Crystal & Symmetry & System & Functional & Result \\
\hline
tetragonal ordered CdS0.5Te0.5 & P-4m2 & +1.5% equibiaxial strain in (110) & PBE & lowest optical phonon at the zone centre (negative if imaginary) 41.20 cm⁻¹ \\
trigonal NbMo2 & P-3m1 & +1.2% equibiaxial strain in (0001) & PBEsol & density of states within about 0.2 eV of the Fermi level 0.550 states/eV per atom; mean in-plane stress, positive in tension 4.071 GPa \\
RbKAs2F12 & P-1 & - & HSE06@PBE & computed smallest direct gap 7.785 eV \\
ordered SbTa0.5Nb0.5S4 & - & 2D sheet, +1% in-plane biaxial strain & r²SCAN & computed band gap 0.0 eV \\